Computed values

Q: What does DD-r2SCAN give for Ru on the Ti site in rutile (titanium dioxide) (spin magnetic moments of 1 and 0 μB in charge states -1 and -2, respectively) (remark: depends on the cell's size; such values missed their lab check)?
A: The vertical emission energy if radiative (electron capture at charge -1) is 0.20 eV and the vertical photoionization energy (electron release from charge -2) is 1.21 eV.

Q: What does r2SCAN on r2SCAN+rVV10 geometries give for a Hf atom (in Cl3Hf; bonded to 3 Cl, and to C of the surface) of the adsorbed product of the step C-H* + HfCl4 → C-HfCl3* + HCl on diamond(111) face saturated with one H per topmost C atom (surface coverage 1.14 nm⁻²) (remark: the product may have lower forms)?
A: The Bader charge of Hf (ground state) is 2.26 e.

Q: What does r2SCAN with half a core hole give for an O atom (neighbours Ga at 1.92 Å (which has 4 O), Ga at 1.93 Å (4 O), Zn at 2.22 Å (4 O), Zn at 2.25 Å (4 O); 1.72 Å from the defect) at an O vacancy (charge +2; the missing O was bonded to 2 Ga and 1 Zn; nearest metals Ga at 2.0 Å, Zn at 2.1 Å, Zn at 2.7 Å, Ga at 3.2 Å and Ga at 3.2 Å) in amorphous phase of In-Ga-Zn-O with 2:3:1 cation stoichiometry (remark: such values missed their lab check; a learned potential made the glass; includes a lasting rearrangement of the glass)?
A: The shift of the onset of the O K-edge absorption (relative to the same atom without the defect) is 0.27 eV and the shift of the centroid of the O K-edge absorption (relative to the same atom without the defect) is -0.20 eV.

Task: estimate the r2SCAN molecular dynamics result for a lattice P atom given an initial recoil energy in gallium phosphide (#216) (T = 0 K, 144 atoms, CN = 4 (Ga), initial velocity along [0.32 -0.48 1], 26° off the PKA→bonded neighbor vector, impact parameter b = 1.0 Å to Ga 2.1 Å ahead).
Answer: greatest kinetic energy of any other atom (after a recoil of 6.91 eV) 2.3 eV, greatest kinetic energy of any other atom (after a recoil of 11.9 eV) 4.0 eV, greatest kinetic energy of any other atom (after a recoil of 14.3 eV) 4.7 eV, greatest kinetic energy of any other atom (after a recoil of 17.2 eV) 5.5 eV, greatest kinetic energy of any other atom (after a recoil of 20.6 eV) 6.5 eV and greatest kinetic energy of any other atom (after a recoil of 24.8 eV) 7.5 eV

Task: estimate the PBEsol ΔSCF on r2SCAN+rVV10 geometries result for a Cl atom (bonded to Ta; Cl-Ta 2.34 Å; one of 4 alike) of intact adsorbed TaCl5 on hydrogen-passivated Si0.5Ge0.5(100)-2×1 surface (one H on each dimer atom) (surface coverage 0.82 nm⁻²) (remark: its lab check passed, but had no case like this; one random arrangement of the alloy).
Answer: core-level Cl 2p3/2 binding energy (from the vacuum level of the adsorbate-free surface, calibrated to one measured line) 203.62 eV

Task: estimate the r2SCAN meta-GGA result for an In atom (bonded to 5 O and 1 H; to 6 O without the defect; 2.02 Å from the defect) at an O vacancy holding one H (charge +1; as H on metal; the missing O was bonded to 3 In and 1 Ga; nearest metals In at 2.2 Å, In at 2.2 Å, In at 2.2 Å, Ga at 2.3 Å and Ga at 4.0 Å) in a-In-Ga-O (cation ratio In:Ga = 2:1) (remark: such values missed their lab check, which had only other elements; a learned potential made the glass).
Answer: quadrupole coupling C_Q of ¹¹⁵In 141 MHz and field-gradient asymmetry η 0.86

Q: What does r2SCAN molecular dynamics give for the recoil ejection of Br from the surface of reconstructed OH-terminated amorphous Al2O3 surface after OH-to-Br exchange at 0.9 nm⁻² (individual trajectory of bromine recoiling perpendicularly outward from 0.55 Å below the slab's highest atom, initial kinetic energy 6.992 eV, 1 Br–Al bond to the surface, 0 K, 1.11 nm² cell) (remark: the fragment may still share charge with the slab where its flight was stopped; a learned potential made the glass)?
A: The magnetic moment within the Br's atomic spheres (at 13.3 fs) is 0.00 μB, the magnetic moment within the Br's atomic spheres (at 26.8 fs) is 0.00 μB, the magnetic moment within the Br's atomic spheres (at 40.3 fs) is 0.00 μB, the magnetic moment within the Br's atomic spheres (at 56.8 fs) is 0.00 μB, the magnetic moment within the Br's atomic spheres (at 73.3 fs) is 0.00 μB and the magnetic moment within the Br's atomic spheres (at 92.8 fs) is 0.00 μB.

Q: What does PBEsol on r2SCAN geometries give for In on N's site in Nb4N3 (I4/mmm) (the lowest of the inequivalent sites, rich limits set by the pure elements or spontaneous vacancies, ignoring other compounds) (remark: not checked against measurements)?
A: The solution energy (Nb-rich, In from bulk In) is 7.41 eV and the solution energy (N-rich, In from bulk In) is 10.12 eV.

Task: estimate the rev-vdW-DF2 result for CH3NCH adsorbate on NiAl(100), Al-terminated.
Answer: shortest bond from adsorbate C to surface Al 2.04 Å, shortest bond from adsorbate N to surface Al 2.00 Å, C-H bond length within the adsorbate 1.10 Å and longest C-N bond length within the adsorbate 1.53 Å

Q: What does r2SCAN on HSE06 geometries give for B on the Si site neighboring Ge on the Si site in 4H-silicon carbide (#186) (4H polytype, charge 0, spin 1/2, on the hexagonal site of Si and the hexagonal site of Si, about C1 symmetry, nucleus: Si with 4 C at 1.86 to 1.89 Å, 1.86 Å from the atom with the most spin, the lower in isotropic coupling's size of 2 such) (remark: the isotropic part lacks core polarization)?
A: The isotropic ²⁹Si hyperfine coupling a is 24.8 MHz and the axial ²⁹Si hyperfine coupling b (A∥ = a + 2b) is 0.49 MHz.

Task: estimate the r2SCAN on HSE06 geometries result for Ge on the Al site neighboring interstitial H in wurtzite aluminum nitride (#186) (charge -1, spin 1/2, about Cs symmetry, nucleus: Ge with 1 H at 1.66 Å and 3 N at 2.01 to 2.10 Å, part of the defect and with the most spin) (remark: this charge is never the stable one).
Answer: quadrupole coupling eQVzz/h of ⁷³Ge 30.6 MHz and net spin on the atom (in its Voronoi cell) 0.297 electrons

Q: What does RPBE give for substitutional Ti on Sc sites at the Al3Sc(111)/TaN(0001) interface (WC-type TaN, N-terminated) (one solute atom per 0.87 nm², with TaN strained -1.6% and -1.6% to fit a 1:4 surface-cell match at 0° rotation) (remark: not checked against measurements; an idealized interface, with no sites tried inside the TaN)?
A: The segregation energy from a substitutional site in bulk Al3Sc (negative if bound) (most stable site) is 0.02 eV.

Q: What does r2SCAN molecular dynamics give for the recoil ejection of Br from the surface of hydroxylated monoclinic HfO2(-111) surface (terminal OH 2.3 nm⁻², bridging OH 2.3 nm⁻²) after OH-to-Br substitution of 3.1 nm⁻² (single trajectory, Br bonded to 2 Hf atoms of the slab and 0.29 Å lower than the highest atom, given 6.028 eV of kinetic energy along the outward normal, 1.31 nm² supercell, T = 0 K)?
A: The gain in potential energy (at 131.8 fs) is 4.35 eV.

Q: What does transition-state theory with Eckart tunneling on CCSD(T)//ωB97X-D3(BJ) give for the gas-phase ligand-exchange reaction CoCl2 + SiH2Cl2 → CoHCl + SiHCl3 (remark: not checked against measurements; its basis overbinds saddles with such heavy atoms, so the barrier is probably too low)?
A: The log10 of the rate constant in cm³ molecule⁻¹ s⁻¹ (100 °C, high-pressure limit) is -21.2, the log10 of the rate constant in cm³ molecule⁻¹ s⁻¹ (200 °C, high-pressure limit) is -19.6, the log10 of the rate constant in cm³ molecule⁻¹ s⁻¹ (300 °C, high-pressure limit) is -18.6 and the log10 of the rate constant in cm³ molecule⁻¹ s⁻¹ (400 °C, high-pressure limit) is -17.8.

Task: estimate the r2SCAN meta-GGA result for substitutional Al on the Sc site at the Al3Sc(111)/Ru(0001) coincidence interface (1 antisite per 0.87 nm², 3:13 surface-cell coincidence, twist 16.1°, Ru strain 2.7% and 2.7%) (remark: this method missed its lab check; an idealized interface, with no sites tried inside the Ru; the conductor would break within itself first).
Answer: Rice-Wang change in the work of separation per antisite atom (negative if embrittling) (antisite atom on the Ru fracture surface) 0.62 eV and change in the work of separation per area (antisite atom on the Ru fracture surface) 0.11 J/m²

Q: What does r2SCAN meta-GGA give for an O vacancy in amorphous Al-Sn-Zn oxide (Al:Sn:Zn = 1:2:4) (remark: a learned potential made the glass; probably too shallow; leaves out levels buried in the valence band)?
A: The standard deviation over sites of the filled Kohn-Sham defect level (charge 0) is 0.23 eV.